DFT results

## WTeO6 [P2/m, #10]
PBEsol results
cell volume per atom: 14.8 A^3/atom

## Zr3Ti3C2N4 [Pmm2, #25], +2.4% uniaxial strain along [010]
rVV10 results
calculated bandgap: 0.00 eV

## Ni7AuIn4 [P-6m2, #187]
r2SCAN+rVV10 results
N(E) within ~0.4 eV of EF: 0.707 states/eV per atom

## C6H12N2Te4Sn [C2/c, #15]
rVV10 results
remark: doubtful
reciprocal of the direction-averaged inverse hole effective mass: 0.836 m_e

## Sc2MnAgC [P4/mmm, #123]
PBEsol results
R(589 nm): 38.48 %
index of refraction n for 589 nm light: 2.358
optical constant k at λ = 589 nm: 2.014
index of refraction n for 193 nm light: 1.475
optical constant k at λ = 193 nm: 1.881

## Fe2BiSbO8 [Immm, #71]
HSE06 results
lattice parameter a: 6.294 Å
b-axis lattice constant: 6.502 Å
length of lattice vector c: 6.727 Å
theoretical density: 6.881 g cm⁻³
mean NN distance: 1.997 Å
distance from antimony to the closest atom in its first coordination shell: 1.978 Å

## Ni3Zn3Ga2 [Pmmm, #47]
MACE-MPA-0 (machine-learned potential) results
formation enthalpy: -0.23 eV/atom

## CsZn4Bi3 [P4/mmm, #123]
PET-OMat-S (machine-learned potential) results
wavenumber of the lowest-lying optical phonon at the Brillouin zone centre (negative if imaginary): -30.06 cm^-1

## Co4Au5 [I4/mmm]
r2SCAN results
magnetization M: 0.86 μ_B/atom

## TaMo2 [Fd-3m, #227], on the lattice of TaV2
r2SCAN results
bulk modulus: 396 GPa

## PbNb6S16 [Amm2, #38]
r2SCAN results
calculated bandgap: 0.00 eV

## YGaSnSi [P4/mmm, #123]
PBEsol results
formation enthalpy: -0.48 eV/atom

## C4H8N2S2 [C2/c, #15], at 6 GPa
HSE06+BSE results
binding energy Eb of the lowest-energy direct exciton: 1.047 eV
EX (lowest bright state): 4.275 eV
refractive index at λ = 589 nm from the Bethe–Salpeter equation: 2.120

## Y2IrCo [P4/mmm, #123]
revTPSS results
cell volume per atom: 19.1 A^3/atom

## CoAgSn2 [P-3m1]
PBEsol results
formation enthalpy: -0.05 eV/atom

## UNiSb [P63/mmc, #194]
MACE-MPA-0 (machine-learned potential) results
c44: 63.98 GPa
Poisson's ratio (Voigt–Reuss–Hill average): 0.341